DFT results

Q: What does GGA-PBEsol give for MnNi₂Cu [I4/mmm, tetragonal]?
A: The cell volume per atom is 11.0 Å3/atom.

Q: What does r²SCAN give for MgZrNi₂ [Amm2, orthorhombic]?
A: The cell volume per atom is 15.8 Å3/atom.

Task: estimate the r²SCAN result for MgZn2SSe2 [P3m1].
Answer: cell volume per atom 22.7 Å3/atom

Q: What does r²SCAN give for Sc₃Au₂Al₂Zn₂ [Cm, monoclinic]?
A: The cell volume per atom is 18.0 Å3/atom.

Task: estimate the rev-vdW-DF2 result for HfZrTiS3Se3 [Cm].
Answer: cell volume per atom 22.5 Å3/atom

Q: What does r²SCAN give for TmCo₂B₂C [I4/mmm, tetragonal] (remark: doubtful)?
A: The cell volume per atom is 10.5 Å3/atom.

Q: What does vdW-DF2 give for Fe₂Ga₈AlIn [I4/m, tetragonal]?
A: The cell volume per atom is 19.7 Å3/atom.

Q: What does r²SCAN give for InGa₄P₂N₂Sb [Cm, monoclinic]?
A: The cell volume per atom is 18.6 Å3/atom.

Task: estimate the HSE06 result for ZrPtPd₄ [F4̄3m, cubic].
Answer: cell volume per atom 16.1 Å3/atom

Task: estimate the SevenNet-l3i5 (machine-learned potential) result for Zr2Ni4ZnAl [P-3m1].
Answer: cell volume per atom 14.8 Å3/atom

Q: What does PET-MAD-S 1.6 (machine-learned potential) give for RbTlIn₂I₂Cl₂ [P2/m, monoclinic]?
A: The cell volume per atom is 39.9 Å3/atom.

Q: What does GGA-PBEsol give for RbAuC₂ [P4/mmm, tetragonal]?
A: The cell volume per atom is 25.7 Å3/atom.